Al2In2BiAs2Sb (space group Pmm2), -3% uniaxial strain along [010] / PBE / length of lattice vector a: 4.455 Å / cell parameter along the b axis: 8.485 Å / unit-cell edge length c: 6.348 Å / crystal density: 5.289 g/cc / avg. NN distance r_NN: 2.617 Å / distance from aluminum to the closest atom in its first coordination shell: 2.525 Å
yttrium hafnate pyrochlore, P = 16 GPa / SevenNet-0 (machine-learned potential) / lowest ω_opt(Γ) (< 0 if imaginary): 70.88 1/cm
Pb3ZrTi2O9 (lead zirconium titanium oxide) (space group Pmm2) / revPBE / calculated minimum vertical band gap: 2.300 eV
α-elemental boron (space group R-3m), uniaxial ε_[1-100] = +1.5%, ε_⊥ = 0 / CHGNet 0.3.0 (machine-learned potential) / strain energy per atom: 1.207 meV per atom / longitudinal stress in uniaxial tension (+) or compression (−): 2.615 GPa
ScPbPBr2 (space group P-6m2) / r²SCAN+rVV10 / length of lattice vector a: 4.256 Å / unit-cell edge length c: 11.62 Å / crystal density: 4.035 g/cc / avg. NN distance r_NN: 2.828 Å
ordered Cd0.5Zn0.5Se0.5Te0.5 (space group P3m1) / MACE-MPA-0+D3(BJ) (machine-learned potential) / ΔE_f: -0.4 eV atom⁻¹
GaAl2N3 (gallium aluminum nitride) (space group P-3m1), +2.4% biaxial strain parallel to (0001) / PBE / length of lattice vector a: 2.999 Å / unit-cell edge length c: 14.29 Å / crystal density: 4.945 g/cc / avg. NN distance r_NN: 2.094 Å / distance from nitrogen to the closest atom in its first coordination shell: 2.076 Å / maximum first-shell bond length around nitrogen: 2.139 Å
W3MoSe8 (space group Pmm2), +3% uniaxial strain along [010] / GFN1-xTB (tight binding) / conduction-band effective mass: 0.74 m₀